- CaSc2SiO6 in Cc: SevenNet-l3i5 (machine-learned potential) formation energy -3.17 eV atom⁻¹
- AuCu3-type PuAl3: vdW-DF-cx+SOC average DOS within approximately ±0.4 eV of the Fermi level 1.089 states/eV per atom, maximum local spin moment 4.638 μB, maximum on-site orbital magnetic moment (absolute value) 1.933 μB